* rock-salt PbSe in Fm3̄m, no. 225: SevenNet-0 (machine-learned potential) formation energy -0.6 eV/atom; vs measured: formation enthalpy -24.6 kcal/mol (298 K)
* orthorhombic In₂NbVO₈ in Amm2, no. 38, superlattice, 1/1 stacking: r²SCAN formation energy -2.4 eV/atom
* monoclinic CoPdPt₆Si₂Ge₂ in Pm, no. 6, superlattice, 1/1 stacking: MS-PBEl (remark: doubtful: it includes the strain energy of another functional's geometry) formation energy -0.5 eV/atom
* orthorhombic ScCu₂Ag₃ in Imm2, no. 44: MACE-MPA-0 (machine-learned potential) formation energy -0.1 eV/atom
* cubic NbNi₂ in Fd3̄m, no. 227: HSE (remark: doubtful: it includes the strain energy of another functional's geometry) formation energy 0.0 eV/atom
* ZrTiTa2V4Ge4 in Pmm2, 1 + 1 superlattice: PET-OMat-S (machine-learned potential) formation energy -0.5 eV/atom
* monoclinic CoPdSi₂ in P2₁, no. 4: PET-OMat-S (machine-learned potential) formation energy -0.4 eV/atom
* ZrTaV4 in F-43m, 1 + 1 superlattice: PET-MAD-S 1.6 (machine-learned potential) formation energy 0.0 eV/atom